We ran GFN1-xTB (tight binding) on SnSi$_{5}$C$_{6}$ (P3m1) (+1% axial strain in the [0001] direction) and found that its volume per atom is 11.7 Å^3/atom.